- Ruddlesden-Popper Ba2ZrO4 (space group I4/mmm), Pt substituting for Zr, 1 in 5: HSE06 (remark: doubtful: it includes the strain energy of another functional's geometry) substitutional energy 8.71 eV